DFT results

KNaNiF$_4$ in Fmm2, biaxially strained by -1% in the (001) plane; DFT (r2SCAN); maximum first-shell bond length around potassium 2.769 Å; strain perpendicular to the (001) plane 0.646 %
PbSrHfTiO$_6$ in Pmm2; hybrid DFT (HSE06); computed minimum direct band gap 4.471 eV